Simulation summary

- rhombohedral Sn3Si4Ge7 (R3), substitutional C on the Ge site (site 2 of 3), 1 in 14: r²SCAN lattice parameter a 10.61 Å, c 9.867 Å, average distance from the dopant site to its 4 nearest neighbors 2.033 Å, atomic volume change ΔΩ/Ω0 -5.108 %
- tetragonal NbRu3Ge2 (P4/mmm), neutral missing Ge atom, 24-atom cell, from the pure elements: PET-OMAD-S (machine-learned potential) formation enthalpy 1.68 eV